Simulation summary

ScN (scandium mononitride) [P63/mmc]
functional: BLYP
lowest Γ-point phonon frequency excluding acoustic modes (imaginary reported as negative): 184.2 cm^-1

Chevrel phase Mo6CaS8
functional: revPBE
remark: doubtful
mean density of states in a window of roughly ±0.4 eV centred on EF: 0.456 states/eV per atom